Computed values

In experiments on NSc (Fm-3m), the band gap is 0.9 eV.
Q: What does GW (G0W0 from r²SCAN) give for rock salt NSc [No. 225] (start: r²SCAN)?
A: The computed electronic band gap is 1.09 eV.